{"formula": "La₆IrO₁₂ (lanthanum iridium oxide)", "sg": "R3̄, no. 148", "case": "(213̄1) facet", "xc": "DFT-r2SCAN", "surface formation energy [J m-2]": 0.79}
{"formula": "ScNi₄Zn intermetallic", "sg": "F4̄3m, no. 216", "xc": "r²SCAN, for the best-conducting or the mean polarisation", "remark": "above a zero of ε1 at 0.39 eV that is too damped to count", "ħω_p of the lowest plasmon (most conductive polarisation or polarisation average) [eV]": 12.33}